Simulation summary

Compound  Space group  Case  Functional  Calculated Eg (direct) [eV]
NaHF2  R-3m  at 4 GPa  LDA  7.442